First-principles data

1. MgHgO2 [#194]: DD-RSH-CAM calculated direct band gap 4.282 eV
2. Li2BiSbSe4 [P2/m], on the lattice of Li2BiSbS4: DFT-r2SCAN (remark: without LO-TO splitting) highest-frequency Γ mode without LO–TO splitting 289 cm-1
3. NbVAu2 [#123], +1.5% biaxial strain in the (110) plane, other dimensions held: PET-OMat-S (machine-learned potential) (remark: without LO-TO splitting) highest-frequency Γ mode without LO–TO splitting 171 cm-1
4. Pb2HfNbO6 [#160]: DFT-r2SCAN mean atomic volume 13.9 Å³ per atom
5. Sn2PbGeSe2Te2 [#6], -1.6% biaxial strain in the (001) plane: r2SCAN+rVV10 lowest optical-branch frequency at the BZ center (negative for an imaginary mode) 23.23 cm-1
6. Ga4Se3S2 [#12]: BEEF-vdW mean atomic volume 21.6 Å³ per atom
7. Li6PN [#164], 2 + 2 superlattice: DFT-PBEsol calculated E_g 0.41 eV
8. MgY3N [#221], +1.5% biaxial strain in the (001) plane: SCAN mean atomic volume 23.4 Å³ per atom
9. Hg2Ge2P3Sb [C2]: PBEsol+D3 (remark: doubtful: it includes the strain energy of another functional's geometry) ΔE_f 0.02 eV atom⁻¹
10. YAu2Si2 [#139], +4.5% shear strain between [110] and [001]: DFT-PBEsol lowest optical-branch frequency at the BZ center (negative for an imaginary mode) 52.68 cm-1
11. TiSiC2 [#160], at 4.5 GPa: DFT-r2SCAN a 3.159 Å, lattice constant c 15.91 Å, density 3.621 g/cm³, average nearest-neighbor distance 1.916 Å, minimum distance from Si to its nearest neighbors 1.884 Å, longest Si bond length in the first coordination shell 1.912 Å
12. La3YSe6 [P3m1]: DFT-PBEsol ΔE_f -1.90 eV atom⁻¹
13. Ga7P6As [R3m]: DFT-PBEsol calculated direct band gap 1.283 eV
14. TiVMo2O6 [#146], +3.6% biaxial strain in the (0001) plane, other dimensions held: vdW-DF-C09 (remark: doubtful) electronic DOS in a window of about ±0.2 eV centered on the Fermi energy 0.476 states/eV per atom, spin polarisation in the vicinity of the Fermi level -67.58 %, largest single-site spin moment (m_max) 1.619 μB
15. Cd4S3Te [Cm]: PET-OMAD-S (machine-learned potential) ΔE_f -0.54 eV atom⁻¹
16. Li2ZnGeTe2Se2 [P1]: DFT-PBEsol lowest optical-branch frequency at the BZ center (negative for an imaginary mode) 44.75 cm-1, average electronic part of the relative permittivity 7.472, zero-frequency electronic refractive index (directional average) 2.734
17. GaScIn2N4 [#8], +1% biaxial strain in the (100) plane: DFT-HSE06 a 10.48 Å, length of lattice vector b 3.227 Å, lattice constant c 5.581 Å, density 7.155 g/cm³, average nearest-neighbor distance 2.205 Å, minimum distance from N to its nearest neighbors 2.152 Å
18. RhPdCuAl [#216], +1% biaxial strain in the (111) plane: PET-OMAD-S (machine-learned potential) (remark: without LO-TO splitting) highest-frequency Γ mode without LO–TO splitting 294 cm-1
19. Ag2CdSiSe4 [#121]: DFT-PBEsol effective mass of electrons 0.06 m_0
20. V4Ga2CN [P-3m1]: DFT-HSE06 (remark: doubtful: it includes the strain energy of another functional's geometry) ΔE_f -0.73 eV atom⁻¹
21. chromium disilicide (CrSi2) [#70], +3% biaxial strain in the (001) plane, other dimensions held: PET-OMat-S (machine-learned potential) strain energy per atom 25.78 meV atom⁻¹, average in-plane stress (tensile positive) 10.75 GPa
22. FeNi5 [#187]: DFT-PBEsol lowest optical-branch frequency at the BZ center (negative for an imaginary mode) 71.16 cm-1
23. aluminum tetraoxycarbide (Al4CO4) [#36]: DFT-r2SCAN low-frequency dielectric constant 5.9
24. CuPbBi [F-43m]: DFT (LDA) lowest optical-branch frequency at the BZ center (negative for an imaginary mode) 71.15 cm-1